Simulation summary

PET-MAD-S 1.6 (machine-learned potential) predicts that pyrite PtP2 has a GH of 110.8 GPa, a VRH-averaged elastic modulus E of 270.0 GPa, an elastic stiffness c11 of 354.2 GPa, an elastic stiffness c12 of 62.36 GPa, an elastic stiffness c44 of 92.08 GPa and a Voigt-Reuss-Hill Poisson ratio ν_VRH of 0.218.
SevenNet-l3i5+D3(BJ) (machine-learned potential) gives trigonal NaMgScI6 [P312] a GH of 8.26 GPa, a VRH-averaged elastic modulus E of 22.00 GPa, an elastic stiffness c11 of 37.29 GPa, an elastic stiffness c12 of 18.86 GPa, an elastic stiffness c13 of 14.48 GPa and an elastic stiffness c33 of 28.67 GPa.
MACE-MPA-0 (machine-learned potential) predicts that Mn3FePdNi3 [P4mm] (remark: doubtful: it relaxed to a cell whose proportions differ from the given one's by over 8%) has a GH of 50.68 GPa, a VRH-averaged elastic modulus E of 137.2 GPa, an elastic stiffness c11 of 190.4 GPa, an elastic stiffness c12 of 120.5 GPa, an elastic stiffness c13 of 153.2 GPa and an elastic stiffness c33 of 176.8 GPa.
Measurements on S (Fddd) at ambient pressure find a Young's modulus of 19.5 GPa. Measurements on S (amorphous, glassy) at ambient pressure find a Poisson's ratio of 0.379 (273 K). Measurements on S (orthorhombic, Fddd) find a shear modulus of 5.3 GPa (single crystal, 298 K, isotropic aggregate value). PET-OMat-S (machine-learned potential) gives cubic S [Pm-3m] (at 1.5 GPa) a GH of 21.51 GPa, a VRH-averaged elastic modulus E of 59.84 GPa, an elastic stiffness c11 of 141.4 GPa, an elastic stiffness c12 of 66.25 GPa, an elastic stiffness c44 of 14.54 GPa and a Voigt-Reuss-Hill Poisson ratio ν_VRH of 0.391.
PET-OMat-S (machine-learned potential) predicts that tetragonal Ti2CrIr2NiIn2 [P-4m2] has a GH of 36.80 GPa, a VRH-averaged elastic modulus E of 100.7 GPa, an elastic stiffness c11 of 212.9 GPa, an elastic stiffness c12 of 45.73 GPa, an elastic stiffness c13 of 120.5 GPa and an elastic stiffness c33 of 148.0 GPa.
PET-OMat-S (machine-learned potential) predicts that SrMn2F6 [P-31m] has a GH of 23.37 GPa, a VRH-averaged elastic modulus E of 62.05 GPa, an elastic stiffness c11 of 96.25 GPa, an elastic stiffness c12 of 52.71 GPa, an elastic stiffness c13 of 47.54 GPa and an elastic stiffness c33 of 65.57 GPa.
PET-OMAD-S (machine-learned potential) gives trigonal Ge7Si2C3 [P3m1] a GH of 45.92 GPa, a VRH-averaged elastic modulus E of 119.5 GPa, an elastic stiffness c11 of 147.2 GPa, an elastic stiffness c12 of 52.71 GPa, an elastic stiffness c13 of 79.80 GPa and an elastic stiffness c33 of 212.4 GPa.
PET-OMat-S (machine-learned potential) gives Y2Mn3CoGa4 [P-4m2] (remark: not the ground state) a GH of 33.83 GPa, a VRH-averaged elastic modulus E of 90.05 GPa, an elastic stiffness c11 of 102.9 GPa, an elastic stiffness c12 of 76.97 GPa, an elastic stiffness c13 of 77.51 GPa and an elastic stiffness c33 of 137.8 GPa.
r2SCAN predicts that orthorhombic Zn3MnO4 [Pmmm] has a GH of 68.40 GPa, a VRH-averaged elastic modulus E of 182.7 GPa, a highest zone-center phonon frequency of the computed cell of 510.5 cm^-1, a highest spin moment of any atom of 4.332 μ_B, a Voigt-Reuss-Hill Poisson ratio ν_VRH of 0.335 and a polycrystalline longitudinal sound velocity of 6.499 km s⁻¹.
PET-MAD-S 1.6 (machine-learned potential) gives monoclinic Sr6AsP2At3 [C2/c] a GH of 14.47 GPa, a VRH-averaged elastic modulus E of 36.58 GPa, a highest zone-center phonon frequency of the computed cell of 243.7 cm^-1, an energy relative to the C2/m ordering with 67% unlike pairs of 0.000 meV atom⁻¹, a Voigt-Reuss-Hill Poisson ratio ν_VRH of 0.264 and a polycrystalline longitudinal sound velocity of 3.064 km s⁻¹.
PET-OMAD-S (machine-learned potential) gives orthorhombic Hf3NiO [Cmcm] (on the lattice of Hf3NiN) a GH of 69.76 GPa, a VRH-averaged elastic modulus E of 182.1 GPa, a Voigt-Reuss-Hill Poisson ratio ν_VRH of 0.305, a polycrystalline longitudinal sound velocity of 4.324 km s⁻¹, a S-wave velocity of the polycrystalline material of 2.290 km s⁻¹ and a Debye temperature (elastic) of 307.4 K.
MEAM (force field) predicts that orthorhombic Mn5FeCo6 [Cmmm] has a GH of 41.17 GPa, a VRH-averaged elastic modulus E of 114.9 GPa, a Voigt-Reuss-Hill Poisson ratio ν_VRH of 0.395, a polycrystalline longitudinal sound velocity of 5.353 km s⁻¹, a S-wave velocity of the polycrystalline material of 2.228 km s⁻¹ and a Debye temperature (elastic) of 333.3 K.
PET-OMat-S (machine-learned potential) predicts that tetragonal LaV2B2 [I4/mmm] has a GH of 42.54 GPa, a VRH-averaged elastic modulus E of 109.3 GPa, an elastic stiffness c11 of 129.7 GPa, an elastic stiffness c12 of 79.71 GPa, an elastic stiffness c13 of 42.77 GPa and an elastic stiffness c33 of 169.6 GPa.
SevenNet-l3i5 (machine-learned potential) predicts that trigonal ordered Cd0.5Zn0.5BeS2 [P3m1] has a GH of 29.99 GPa, a VRH-averaged elastic modulus E of 79.39 GPa, an elastic stiffness c11 of 106.7 GPa, an elastic stiffness c12 of 50.44 GPa, an elastic stiffness c13 of 50.53 GPa and an elastic stiffness c33 of 171.9 GPa.
PET-MAD-S 1.6 (machine-learned potential) predicts that CaYLi2Sn2 [P-3m1] has a GH of 31.18 GPa, a VRH-averaged elastic modulus E of 74.73 GPa, an elastic stiffness c11 of 97.25 GPa, an elastic stiffness c12 of 20.77 GPa, an elastic stiffness c13 of 21.19 GPa and an elastic stiffness c33 of 59.66 GPa.
PET-OMat-S (machine-learned potential) gives hexagonal Nb4LiAlC2 [P-6m2] a GH of 55.06 GPa, a VRH-averaged elastic modulus E of 136.6 GPa, an elastic stiffness c11 of 236.4 GPa, an elastic stiffness c12 of 54.13 GPa, an elastic stiffness c13 of 41.12 GPa and an elastic stiffness c33 of 105.8 GPa.